Calculated properties

ordered Hg0.5Cd0.5S [#156] by HSE06 -> energy of formation -0.51 eV per atom